First-principles data

Within PBEsol, ordered CuAl0.5In0.5SnO4 (space group C2/m) is found to have a net magnetization of 0.03 μ_B/atom.

A (11-20)-oriented surface of CoCu (space group R-3m) (6.2 Å film) was studied in PBE, where its net magnetization equals 0.87 μ_B/atom.